Simulation summary

[DFT-LDA] Ca2Hg2SiGe in P-6m2: density of states within about 0.2 eV of the Fermi level = 0.195 states/eV per atom, shear modulus (Hill average) = 34.37 GPa, Young's modulus (Hill average) = 85.95 GPa, elastic constant C11 = 142.9 GPa, elastic constant C12 = 58.80 GPa, elastic constant C13 = 31.77 GPa
[PBEsol+D3(BJ)] Cu2SnS3 in Imm2, +1% biaxial strain in the (001) plane: density of states within about 0.2 eV of the Fermi level = 0.070 states/eV per atom
[r2SCAN+D3(BJ)+SOC] NaBa4CuC2O10 in I-42m, at 3 GPa: volume = 13.9 Å³ per atom
[r²SCAN] Y3AlSe2 in C2/m: density of states within about 0.4 eV of the Fermi level = 0.244 states/eV per atom, highest zone-centre vibration of the computed cell = 307.2 cm⁻¹
[HSE] BaRhCoP2 in I-4m2, on the lattice of BaRhCoAs2: lowest optical phonon at the zone centre (negative if imaginary) = 66.56 cm⁻¹
[PET-OMat-S (machine-learned potential)] Mg2ScAg in P4mm: lowest optical phonon at the zone centre (negative if imaginary) = 119.5 cm⁻¹
[MACE-MPA-0 (machine-learned potential)] LaAuSi in P6_3mc (remark: doubtful): bulk modulus = 67 GPa
[HSE] PInO3 in Cmc21 (remark: doubtful): hole mass (harmonic mean over directions) = 1.997 m_e
[r²SCAN] YAgO2 in P6_3/mmc, at 16 GPa (remark: without LO-TO splitting): top optical phonon = 744 cm⁻¹
[r²SCAN] Ti3SiGe4 in Amm2, on the lattice of Sn3SiGe4 (remark: without LO-TO splitting): top optical phonon = 326 cm⁻¹
[GGA-PBEsol] Cs3Ag2Br in P4/mmm, on the lattice of Cs3Ag2I: lowest optical phonon at the zone centre (negative if imaginary) = 25.39 cm⁻¹
[HSE] SrGa4 in I4/mmm: energy of formation = -0.44 eV per atom